Benchmark for ErAgTe2 (P3m1)

Density: calculated: optB86b-vdW 7.12 g/cm³; HSE06 6.97 g/cm³; r2SCAN 7.01 g/cm³; r2SCAN+rVV10 7.12 g/cm³ | measured: 7.8 g/cm³ (trigonal, CuScS2 type, single crystal, X-ray)